CaPb2Bi2Sb2 (space group R-3m, No. 166) by r2SCAN meta-GGA -> energy of formation -0.37 eV per atom
Na2(NO2)(NO3) (space group P1) by DFT (PBEsol) -> energy of formation -0.98 eV per atom
NaSn4(PO4)3 (space group R3c, No. 161) by r2SCAN+rVV10 -> energy of formation -2.10 eV per atom
LiLuSi (space group P-62m, No. 189) by r2SCAN meta-GGA -> energy of formation -0.63 eV per atom
CaMgTl2 (space group Fm-3m, No. 225) by r2SCAN meta-GGA -> energy of formation -0.33 eV per atom
LiLaSn2 (space group Cmcm, No. 63) by r2SCAN meta-GGA -> energy of formation -0.71 eV per atom
Li2Be2SbAs (space group P3m1, No. 156) by r2SCAN meta-GGA -> energy of formation -0.41 eV per atom
Sr3Hg2 (space group P4/mbm, No. 127) by r2SCAN+rVV10 -> energy of formation -0.48 eV per atom
Cs2SBr4 (space group P4/mmm, No. 123) by r2SCAN+rVV10 -> energy of formation -1.14 eV per atom
BaLa2Te4 (space group P2/m, No. 10) by r2SCAN+rVV10 -> energy of formation -1.87 eV per atom
Sc2Re2C3 (space group C2/m) by r2SCAN meta-GGA -> energy of formation -0.50 eV per atom
CaBr2O4 (space group C2/m, No. 12) by r2SCAN meta-GGA -> energy of formation -0.80 eV per atom
Rb2TiO3 (rubidium metatitanate) (space group Cmcm, No. 63) by r2SCAN meta-GGA -> energy of formation -2.60 eV per atom
Cs2K2TiO4 (space group I-42m) by r2SCAN+rVV10 -> energy of formation -2.22 eV per atom
BaIr2P2 (space group I4/mmm, No. 139) by r2SCAN meta-GGA -> energy of formation -0.98 eV per atom
GaGe2As (space group R3m) by r2SCAN+D4 -> energy of formation -0.18 eV per atom
BiI3 (bismuth iodide) (space group Pnma, No. 62) by r2SCAN+D4 -> energy of formation -0.49 eV per atom [experimental value: BiI3 (R-3): formation enthalpy = -150.7 kJ/mol (298 K)]
MgTaN2 (space group I41/amd) by r2SCAN meta-GGA -> energy of formation -1.29 eV per atom
La3CuSnS7 (space group P63) by r2SCAN meta-GGA -> energy of formation -1.61 eV per atom
BaCaTi2O6 (space group Pmc21, No. 26) by r2SCAN meta-GGA -> energy of formation -3.40 eV per atom
LiGdIrH6 (space group F-43m) by r2SCAN meta-GGA -> energy of formation -0.55 eV per atom
Li2NiF6 (space group P312) by r2SCAN+U -> energy of formation -2.34 eV per atom
SrAgSn (space group P63/mmc) by r2SCAN meta-GGA -> energy of formation -0.51 eV per atom
ZnP5S3 (space group P-1, No. 2) by r2SCAN+rVV10 -> energy of formation -0.26 eV per atom